Calculated properties

rMS-RPBEl run on NbW₄RuC₆ (space group P-6m2) finished: electronic DOS in a window of about ±0.4 eV centered on the Fermi energy = 0.316 states/eV per atom